Calculated properties

We ran DFT-LDA on Sc$_4$C$_3$ (space group I-43d) (remark: doubtful: it includes the strain energy of another functional's geometry) and found that its formation energy is -0.57 eV per atom.

When NiCoPdFeMn$_2$ (space group I4mm) is calculated with SevenNet-l3i5 (machine-learned potential) (remark: doubtful: it relaxed to a cell whose proportions differ from the given one's by over 8%), the formation energy is -0.05 eV per atom.

When Al$_2$Ag$_2$S$_3$Te (space group C2) is calculated with PET-OMAD-S (machine-learned potential), the formation energy is -0.62 eV per atom.

When Ta$_2$Mg$_2$O$_7$ (space group P-1) is calculated with DFT (PBEsol), the formation energy is -2.91 eV per atom.